DFT results

Crystal; Symmetry; System; Functional; Result
BeAlSiO4(OH); P2_1/c, #14; T/K = 300; DFT (r2SCAN); frequency below which heat is carried (90%) 246 cm-1
Mn2Fe(PO4)3; C2/c, #15; T/K = 300; r2SCAN+U; frequency below which heat is carried (50%) 68 cm-1
MgCN2; I-42d; at 300 K; DFT (r2SCAN); frequency below which heat is carried (90%) 248 cm-1
P2O5; Fdd2, #43; T/K = 300; DFT (r2SCAN); "frequency below which heat is carried (50%) 98 cm-1; frequency below which heat is carried (90%) 408 cm-1"
Li2C2; Immm, #71; T/K = 300; DFT (r2SCAN); frequency below which heat is carried (50%) 163 cm-1
BaSb2B2O7; R32, #155; T/K = 300; DFT (r2SCAN); frequency below which heat is carried (90%) 168 cm-1
moganite-type AlPO4; -; T/K = 300; DFT (r2SCAN); "frequency below which heat is carried (50%) 62 cm-1; frequency below which heat is carried (90%) 234 cm-1"
SbB3O6; C2; at 600 K; DFT (r2SCAN); frequency below which heat is carried (50%) 73 cm-1
LiLa(CN2)2; P2_1/m, #11; T/K = 300; DFT (r2SCAN); "frequency below which heat is carried (50%) 58 cm-1; frequency below which heat is carried (90%) 190 cm-1"
CuF3; Im-3, #204; T/K = 600; DFT (r2SCAN); "frequency below which heat is carried (50%) 83 cm-1; frequency below which heat is carried (90%) 327 cm-1"
PdSO3; P2_1/m, #11; T/K = 600; r2SCAN+rVV10; frequency below which heat is carried (90%) 180 cm-1
SrGa2B2O7; Cmcm, #63; T/K = 300; DFT (r2SCAN); frequency below which heat is carried (50%) 70 cm-1
Zn4P6N12S; I-43m; at 300 K; DFT (r2SCAN); "frequency below which heat is carried (50%) 63 cm-1; frequency below which heat is carried (90%) 132 cm-1"
Cs2PtTeO6; P-3m1, #164; T/K = 300; DFT (r2SCAN); "frequency below which heat is carried (50%) 184 cm-1; frequency below which heat is carried (90%) 329 cm-1"